{"formula": "ordered MgSe₀.₂₅Te₀.₇₅", "sg": "#160", "case": "-0.8% equibiaxial strain in (0001)", "xc": "GGA-PBEsol", "energy difference ΔE with respect to the unstrained lattice [meV per atom]": 0.823, "average in-plane normal stress (+ tensile, − compressive) [GPa]": -0.527}
{"formula": "ordered Mg₀.₂Cd₀.₈S₀.₄Se₀.₆", "sg": "#160", "case": "uniaxial strain ε = -1.5% along [0001]", "xc": "r²SCAN", "energy difference ΔE with respect to the unstrained lattice [meV per atom]": 1.216, "σ (uniaxial, tension positive) [GPa]": -0.956}
{"formula": "TlGaSSe", "sg": "#186", "case": "+2.4% equibiaxial strain in (0001)", "xc": "r2SCAN+D3(BJ)", "energy difference ΔE with respect to the unstrained lattice [meV per atom]": 7.976, "average in-plane normal stress (+ tensile, − compressive) [GPa]": 1.959}
{"formula": "ordered Ge₀.₅Si₀.₅C", "sg": "#187", "case": "uniaxial strain ε = +0.5% along [1-100]", "xc": "PET-OMAD-S+D3(BJ) (machine-learned potential)", "energy difference ΔE with respect to the unstrained lattice [meV per atom]": 0.369, "σ (uniaxial, tension positive) [GPa]": 1.898}
{"formula": "ordered Mg₀.₁₂₅Zn₀.₈₇₅O", "sg": "#156", "case": "-1.5% equibiaxial strain in (0001)", "xc": "GGA-PBEsol", "energy difference ΔE with respect to the unstrained lattice [meV per atom]": 3.565, "average in-plane normal stress (+ tensile, − compressive) [GPa]": -3.244}
{"formula": "SbSO", "sg": "#139", "case": "uniaxial strain ε = -1% along [110]", "xc": "HSE", "energy difference ΔE with respect to the unstrained lattice [meV per atom]": 1.132, "σ (uniaxial, tension positive) [GPa]": -2.101}
{"formula": "MoN₂", "sg": "#194", "case": "+2.4% uniaxial deformation along [1-100], cell otherwise fixed", "xc": "optB86b-vdW", "energy difference ΔE with respect to the unstrained lattice [meV per atom]": 8.106, "σ (uniaxial, tension positive) [GPa]": 11.90}
{"formula": "SiC", "sg": "#136", "case": "-0.8% equibiaxial strain in (001)", "xc": "r²SCAN", "energy difference ΔE with respect to the unstrained lattice [meV per atom]": 2.183, "average in-plane normal stress (+ tensile, − compressive) [GPa]": -4.007}